Computed values

HSE06 gives a neutral Vac_Yb center in Ni2 Si2 Yb1 in I4/mmm, tetragonal (periodic cell with 25 atoms) a D(E) averaged from about 0.4 eV below to about 0.4 eV above E_F of 0.503 states/eV per atom.

r2SCAN gives In3 Sb1 Te2 (100) in Immm, orthorhombic (8.6 Å thick film) a D(E) averaged from about 0.2 eV below to about 0.2 eV above E_F of 0.257 states/eV per atom.

HSE06+D3 predicts that I6 Mg1 Pb2 in C2/m, monoclinic has an avg. interlayer spacing of 7.223 Å.

PET-OMat-S (machine-learned potential) predicts that Ag1 Cd2 Cu3 Si2 Te8 in C2, monoclinic has a compression modulus of 45 GPa.

PBEsol gives an Al_B center in B2 Eu3 O6 in R3̄c, rhombohedral (substitution level 1/8) a unit cell dimension a of 8.923 Å, a c-axis lattice parameter of 12.17 Å, a mean distance between the dopant and its 3 nearest neighbours of 1.809 Å and an atomic volume change ΔΩ/Ω_0 of -1.085 %.

r2SCAN gives the (10-10) surface of Sc2Au4ZnGa in R-3m (4.0 Å film) a γ_surf of 1.2 J m⁻².

HSE12 gives BeCd3S2Te2 in R3m an average electron effective mass of 0.17 m₀.

r2SCAN gives an Au_Hg center (site 1 of 2) in ordered Hg₀.₅Zn₀.₅Te in P2, monoclinic (substitution level 1/6) a unit cell dimension a of 6.331 Å, a b of 6.254 Å, a c-axis lattice parameter of 9.996 Å, a mean distance between the dopant and its 4 nearest neighbours of 2.736 Å and an atomic volume change ΔΩ/Ω_0 of -1.505 %.

In experiments on S3 Sc2 (Fddd), the band gap is 2.8 eV. DD-RSH-CAM gives S3 Sc2 in Fddd, orthorhombic a theoretical widest gap in the density of states around E_F of 2.321 eV and a theoretical HOMO-LUMO gap of 2.321 eV.

PBEsol predicts that a neutral Vac_Se center (next to 1 Ga and 3 Zn) in Cu1 Ga1 Se4 Zn2 in R3m, rhombohedral (relative to the pure elements, supercell of 32 atoms) has a ΔE_f of 2.3 eV.

PBEsol predicts that a Ga_Au center (14-fold site) in Au8 Ca1 Ni4 in C2/m, monoclinic (substitution level 1/16) has a D(E) averaged from about 0.4 eV below to about 0.4 eV above E_F of 0.740 states/eV per atom.

PBEsol gives ordered Ag₈Si₀.₅Ge₀.₅ in C2/m, monoclinic (remark: doubtful) a D(E) averaged from about 0.4 eV below to about 0.4 eV above E_F of 0.259 states/eV per atom.

HSE06 predicts that a W_Ti center in Al1 Ge2 La1 Ti1 in I4̄m2, tetragonal (substitution level 1/5) has a substitution energy E_sub of 2.0 eV.

LDA gives Pt1 Se6 Sn2 in P3̄1m, trigonal (remark: doubtful: it relaxed to a cell whose proportions differ from the given one's by over 8%) a formation enthalpy of -0.4 eV per atom.

r2SCAN gives a neutral Vac_S center in Rb2 S4 Zn3 in Ibam, orthorhombic (periodic cell with 36 atoms) an average outward movement of the atoms coordinating the defect site of -0.276 Å and a maximum host-atom displacement Δr_max of 0.470 Å.

PBEsol predicts that Al1 Mg1 Pt2 (100) in I4/mmm, tetragonal (4.1 Å thick film) has a γ_surf of 1.5 J m⁻².

HISS predicts that the (100) surface of MoCo3Ni4 in I4/mmm (8.7 Å film) (remark: doubtful: it includes the strain energy of another functional's geometry) has a γ_surf of 1.4 J m⁻².

PBEsol predicts that a Se_As center (next to 1 Al and 3 Ga) in ordered Ga₀.₆Al₀.₄As₀.₆Sb₀.₄ in Cm, monoclinic (substitution level 1/9) has a theoretical widest gap in the density of states around E_F of 0.566 eV and a theoretical HOMO-LUMO gap of 0.000 eV.

HSE06 gives Cd substituting for In in InAu2Sb in Pm (1 in 8) a D(E) averaged from about 0.4 eV below to about 0.4 eV above E_F of 0.347 states/eV per atom.

SevenNet-l3i5 (machine-learned potential) predicts that a neutral Zn_Ti center (next to 4 Ga and 8 Ti) in Ga1 Ti6 Zn1 in P4/mmm, tetragonal (relative to the pure elements, supercell of 32 atoms) has a ΔE_f of 0.0 eV.

r2SCAN gives the (11-20) surface of Ba2Pt in R-3m (13.5 Å film) a workfunction of 2.2 eV.

r²SCAN+SOC predicts that a Sc_Ta center (site 2 of 3) in Al2 C4 Ta5 Ti1 in P3̄m1, trigonal (substitution level 1/20) has a D(E) averaged from about 0.4 eV below to about 0.4 eV above E_F of 0.278 states/eV per atom.

r2SCAN predicts that a two-dimensional (2D) nanosheet of ordered HfTaS₂Te₁.₅Se₀.₅ has a theoretical energy band gap of 0.0 eV.

PET-OMat-S (machine-learned potential) gives a Cd_Sc center in ordered Sc₀.₅In₀.₂₅Al₀.₂₅N in Cmmm, orthorhombic (substitution level 1/8) a substitution energy E_sub of 6.1 eV.

PBEsol+SOC predicts that a Fe_Ni center in Ag1 Al2 Ni1 in P4/mmm, tetragonal (substitution level 1/8) (remark: doubtful) has a total magnetic moment per cell of 1.139 μB.

r2SCAN predicts that a neutral Vac_Zn center (site 1 of 2) in As3 Sn1 Zn2 in Cc, monoclinic (periodic cell with 36 atoms) has an average outward movement of the atoms coordinating the defect site of -0.593 Å and a maximum host-atom displacement Δr_max of 2.195 Å.

TM gives a neutral Geᵢ center in Ge1 P1 Ru2 Sr1 in I4mm, tetragonal (relative to the pure elements, supercell of 25 atoms) (remark: doubtful: it includes the strain energy of another functional's geometry) a ΔE_f of 2.8 eV.

SevenNet-l3i5 (machine-learned potential) predicts that Ge1 O8 Zr3 in P4̄3m, cubic (remark: doubtful: the cell and its end members may not have kept one structure) has an alloy formation enthalpy from the Pbcn parent compounds GeO₂ and ZrO₂ of -47.25 meV/atom.

r2SCAN gives Al3 Cu1 Ru1 (110) in I4mm, tetragonal (6.6 Å thick film) a γ_surf of 1.4 J m⁻².

HSE06 predicts that a neutral Vac_O center in In2 La2 O1 Sc2 in I4/mmm, tetragonal (periodic cell with 35 atoms) has a D(E) averaged from about 0.4 eV below to about 0.4 eV above E_F of 0.398 states/eV per atom.

HSE06 gives a neutral Na_Bi center in Bi1 Na1 O6 Sc2 in R3, rhombohedral (periodic cell with 40 atoms) a theoretical HOMO-LUMO gap of 0.000 eV, a total magnetic moment per cell of 4 μB and a highest spin magnetic moment among all atomic sites of 0.854 μB.

r²SCAN+SOC gives a neutral Sb-on-Bi antisite in BiSbAs2 in Pm (32-atom cell) a D(E) averaged from about 0.4 eV below to about 0.4 eV above E_F of 0.146 states/eV per atom.